{"formula": "Rb4AuBr3", "sg": "Cmmm", "case": "neutral Au-site vacancy, 32-site supercell", "xc": "DFT-PBEsol", "net spin moment of the cell [μB]": 1, "largest spin moment on one atom [μB]": 0.021}
{"formula": "Ca3CuN2O", "sg": "P4/mmm", "xc": "DFT (r2SCAN)", "density of states within about 0.2 eV of the Fermi level [states/eV per atom]": 0.541}